First-principles data

When the etch step NF3(g) → 2 F (each on 1 Zr) + F (on 2 Zr) + N (on 1 O), which forms NO, where the NO is held as a cation (NF3 breaking its N-F bond) on clean m-ZrO2(-111) (1.33 nm² surface cell) is calculated with r2SCAN+rVV10, the fluorine-nitrogen distance in the transition-state geometry, for the bond that breaks is 1.71 angstrom and the lower-bound estimate of the imaginary harmonic frequency at the transition state is 177 1/cm.
We ran r2SCAN+rVV10 on the etch step NF3(g) → F (on 2 Ru) + 2 F (each on 3 Ru) + N (on 1 Ru) (NF3 breaking its N-F bond) on bare Ru(0001) surface (1.01 nm² surface cell) and found that its fluorine-nitrogen distance in the transition-state geometry, for the bond that breaks is 1.50 angstrom and its lower-bound estimate of the imaginary harmonic frequency at the transition state is 173 1/cm.